r2SCAN+rVV10 run on Ta2VN5 (space group P2_1/c) finished: formation enthalpy = -1.13 eV atom⁻¹
r2SCAN+rVV10 run on PdTiS2 (space group Pnma) finished: formation enthalpy = -1.08 eV atom⁻¹
r2SCAN+U run on InGaV2O6 (space group Pna2_1) finished: formation enthalpy = -2.27 eV atom⁻¹
r²SCAN run on ZrSnGe (space group P-1) finished: formation enthalpy = -0.49 eV atom⁻¹
HSE run on Lu2RuO5 (space group C2/m) finished: formation enthalpy = -2.70 eV atom⁻¹
r²SCAN run on Ni6Ir (space group C2) finished: formation enthalpy = -0.01 eV atom⁻¹
GGA-PBEsol run on MnRu2 (space group Cmcm) finished: formation enthalpy = 0.02 eV atom⁻¹
r2SCAN+U run on PdTiO2 (space group R-3m) finished: formation enthalpy = -2.15 eV atom⁻¹
r²SCAN run on Mg3Mn2N4 (space group C2/c) finished: formation enthalpy = -0.67 eV atom⁻¹
GGA-PBEsol run on NiAl3Ge3 (space group P-3m1) finished: formation enthalpy = -0.21 eV atom⁻¹
r2SCAN+rVV10 run on Ta2WO7 (space group P2_1/c) finished: formation enthalpy = -2.83 eV atom⁻¹
r2SCAN+rVV10 run on Al2MoSe4 (space group C2/m) finished: formation enthalpy = -0.66 eV atom⁻¹
r2SCAN+rVV10 run on NbTeF2 (space group C2/m) finished: formation enthalpy = -2.20 eV atom⁻¹
r²SCAN run on AlPON2 (space group Cc) finished: formation enthalpy = -1.62 eV atom⁻¹
r²SCAN run on Cu2ZrO4 (space group P2) finished: formation enthalpy = -2.00 eV atom⁻¹
r²SCAN run on HgSe2S4 (space group C2) finished: formation enthalpy = -0.01 eV atom⁻¹
r2SCAN+rVV10 run on HfMoO5 (space group P2_1/c) finished: formation enthalpy = -2.81 eV atom⁻¹
r²SCAN run on KSrGeNbO6 (space group F-43m) finished: formation enthalpy = -2.61 eV atom⁻¹
r2SCAN+rVV10 run on MgCdGe (space group F-43m) finished: formation enthalpy = -0.14 eV atom⁻¹
r2SCAN+rVV10 run on YInW2N6 (space group Pbca) finished: formation enthalpy = -0.76 eV atom⁻¹
r²SCAN run on Sr4Y4Mn2Fe3Zr3O24 (space group Cc) finished: formation enthalpy = -3.05 eV atom⁻¹
r²SCAN run on Ca3ZrO5 (space group C2/m) finished: formation enthalpy = -3.37 eV atom⁻¹
r2SCAN+rVV10 run on CuI (space group P21/m) finished: formation enthalpy = -0.17 eV atom⁻¹ [experiment: CuI (marshite, F-43m): formation enthalpy = -67.8 kJ/mol, or -0.351 eV/atom (298 K)]
HSE run on Ba2GaSi2O7Cl (space group P4bm) finished: formation enthalpy = -2.81 eV atom⁻¹
r2SCAN+rVV10 run on BeSnBi2 (space group I-42d) finished: formation enthalpy = 0.17 eV atom⁻¹
r²SCAN run on TiMo4Ga2 (space group Pmm2) finished: formation enthalpy = -0.27 eV atom⁻¹
r²SCAN run on orthorhombic Mn2B (space group Fddd) finished: formation enthalpy = -0.28 eV atom⁻¹ [experiment: Mn2B (tetragonal, I4/mcm): formation enthalpy = -91.6 kJ/mol, or -0.316 eV/atom (298 K)]
r2SCAN+U run on AgFe4F14 (space group P2_1/m) finished: formation enthalpy = -2.40 eV atom⁻¹
r²SCAN run on YThFe4B4 (space group P4/mmm), non-spin-polarized finished: formation enthalpy = -0.25 eV atom⁻¹
r²SCAN run on Sr2LaScO5 (space group P2_12_12_1) finished: formation enthalpy = -3.41 eV atom⁻¹
r²SCAN run on InNbO3 (space group P-1) finished: formation enthalpy = -2.25 eV atom⁻¹
r²SCAN run on MgPd4Pt35 (space group I4/m) finished: formation enthalpy = -0.08 eV atom⁻¹